First-principles data

Formula & Symmetry & Case & Functional & Remark & Result \\
\hline
Pb2CdSeTe2 & P-3m1 & neutral vacancy on the tellurium sublattice, 24-atom cell, μi = μi(pure element) & MS-B86bl & doubtful: it includes the strain energy of another functional's geometry & defect formation energy 1.80 eV \\
TiAgAl2 intermetallic & I-4m2 & (100) surface plane, 3.9 Å thick film & HSE12 & - & density of states within about 0.2 eV of the Fermi level 0.619 states/eV per atom \\
ordered YCd0.5Mg0.5AsO & P-4m2 & - & DFT-HSE06 & - & lattice constant a 4.058 Å; lattice constant c 9.046 Å; density 5.533 g/cm³; mean distance to the nearest neighbour 2.476 Å; mean distance from Mg to its 8 nearest neighbours 2.777 Å \\
dizirconium silicide & I4/mcm & substitutional chromium impurity at the silicon site, sublattice concentration 1/8 & DFT-r2SCAN & - & substitution energy 3.98 eV \\